PBEsol ΔSCF on r2SCAN+rVV10 geometries predicts that a surface As atom (bonded to H and 3 In; 0.4 Å below the adsorbate-free surface's top heavy atom) beside the adsorbed product of the step H2S → SH* + H* (H2S dissociates at a bond to H) on InAs(110) (clean surface) (adsorption density 0.64 nm⁻²) (remark: its lab check passed, but had no case like this; its calibration, in a metal, may not carry over; the product may have lower forms) has an As 3d5/2 core-level binding energy (CLBE, from the surface's pre-adsorption vacuum level, aligned to one measured peak) of 45.98 eV.
HSE06 ΔSCF on r2SCAN+rVV10 geometries predicts that a surface As atom (bonded to 3 Ga, and to Al of the adsorbate; 0.2 Å below the adsorbate-free surface's top heavy atom) beside intact adsorbed AlMe2Cl on bare GaAs(110) (coverage 0.74 per nm²) (remark: its lab check passed, but had no case like this; its calibration, in a metal, may not carry over) has an As 3d5/2 core-level binding energy (CLBE, from the surface's pre-adsorption vacuum level, aligned to one measured peak) of 45.93 eV.